Simulation summary

- adsorbed MoO2F2 on Mo(110) with preadsorbed Zn at 14.3 atoms/nm², periodic surface cell of 1.12 square nanometres: rev-vdW-DF2 nearest surface Zn distance from adsorbate Mo 2.71 Å, nearest surface Zn distance from adsorbate F 2.06 Å, nearest surface Zn distance from adsorbate O 2.02 Å, longest Mo–F bond in the adsorbed species 2.06 Å, longest Mo–O bond in the adsorbed species 1.77 Å